Q: What does DFT-r2SCAN give for a neutral P monovacancy (VP) in BaPd4BiP2 [P4/mmm] (cell size N_atoms = 32)?
A: The density of states within about 0.4 eV of the Fermi energy is 0.579 states/eV per atom.

Task: estimate the DFT-r2SCAN result for a neutral Pt monovacancy (VPt) (site 1 of 4) in Pt2Cu3 [Pm] (cell size N_atoms = 30).
Answer: density of states within about 0.4 eV of the Fermi energy 0.510 states/eV per atom

Q: What does DFT (LDA) give for a neutral Fe-on-P antisite defect (FeP) in ScFe2CP [Cmcm] (cell size N_atoms = 30)?
A: The density of states within about 0.4 eV of the Fermi energy is 0.628 states/eV per atom.

Q: What does DFT-PBEsol give for a neutral S monovacancy (VS) (site 1 of 2) in La8P4S3 [C2/m] (cell size N_atoms = 30)?
A: The density of states within about 0.4 eV of the Fermi energy is 0.682 states/eV per atom.

Q: What does WC give for CaCuAl [Pnma]?
A: The density of states within about 0.4 eV of the Fermi energy is 0.423 states/eV per atom.

Q: What does HSE12 give for Nb9Te16Se2 [Cm] (intermediate pair configuration)?
A: The density of states within about 0.4 eV of the Fermi energy is 0.305 states/eV per atom.

Task: estimate the DFT-PBEsol result for a neutral Al-on-Mo antisite defect (AlMo) in TiNbMoAl5 [P4/mmm] (cell size N_atoms = 32).
Answer: density of states within about 0.4 eV of the Fermi energy 0.526 states/eV per atom

Task: estimate the DFT-r2SCAN result for substitutional Ga on the Zn site (GaZn) in Sc2RuZn4 [P4/nmm] (1 out of 16).
Answer: density of states within about 0.4 eV of the Fermi energy 0.293 states/eV per atom

Task: estimate the DFT-r2SCAN result for CaNb3O8 [Cm].
Answer: density of states within about 0.4 eV of the Fermi energy 0.247 states/eV per atom

Task: estimate the DFT-HSE06 result for a neutral O monovacancy (VO) (next to 5 Sc and 1 Zr) in Sc3ZrO [Cm] (cell size N_atoms = 30).
Answer: density of states within about 0.4 eV of the Fermi energy 0.802 states/eV per atom

Task: estimate the DFT-PBEsol result for substitutional Ni on the Ir site (NiIr) in IrAg2CuAl4 [P3m1] (1 out of 4).
Answer: density of states within about 0.4 eV of the Fermi energy 0.233 states/eV per atom

Task: estimate the DFT-PBEsol result for a neutral Mo monovacancy (VMo) (site 3 of 4) in Ti3Mo4RuN8 [Cm] (cell size N_atoms = 32).
Answer: density of states within about 0.4 eV of the Fermi energy 0.372 states/eV per atom

Q: What does OFR2 give for Sc2MnMoO6 [R3]?
A: The density of states within about 0.4 eV of the Fermi energy is 0.659 states/eV per atom, the spin polarization ratio near the Fermi energy is -3.39 % and the largest local magnetic moment (spin contribution) is 4.199 Bohr magnetons.

Task: estimate the GAM result for substitutional Sb on the Ge site (SbGe) (site 2 of 2) in Pd2Ge [P31m] (1 out of 9).
Answer: density of states within about 0.4 eV of the Fermi energy 0.213 states/eV per atom

Task: estimate the r2SCAN+SOC result for Y2Au2SiGe [Cm] (remark: doubtful: the average over energy may be far from the value at the Fermi level itself, and can even change the other way).
Answer: density of states within about 0.4 eV of the Fermi energy 0.375 states/eV per atom

Task: estimate the v2-sregTM result for substitutional Ru on the Si site (RuSi) in hexagonal yttrium disilicide (1 out of 16).
Answer: density of states within about 0.4 eV of the Fermi energy 0.418 states/eV per atom